Simulation summary

## Mo(110), with half a layer of O in threefold hollows (2×1), surface Mo atom (bonded to O and 10 Mo, and to Cl of the adsorbate; 1.1 Å below the adsorbate-free surface's top heavy atom) beside reacted HCl (split into Cl (on Mo) and H (on Mo)), coverage 0.89 per nm²
RPBE ΔSCF on r2SCAN+rVV10 geometries results
remark: other products may be lower
core-level Mo 3d5/2 binding energy (from the Fermi level, calibrated to one measured line): 228.06 eV
core-level Mo 3d5/2 binding-energy shift (relative to the substrate's own line): 0.17 eV